Computed values

Formula & Space group & Method & Remark & Formation energy [eV/atom] \\
\hline
Sn$_{3}$GeSi$_{2}$N$_{8}$ & Pm, monoclinic & PET-OMAD-S (machine-learned potential) & - & -0.2 \\
NbTa2O6 & P-3m1 & PBE & - & -2.3 \\
monoclinic Sr2SeSO2 & Cc, monoclinic & LDA & doubtful: it includes the strain energy of another functional's geometry & -1.9 \\
Hf$_{2}$ZrGeO$_{8}$ & P-4m2, tetragonal & SevenNet-l3i5 (machine-learned potential) & - & -2.8 \\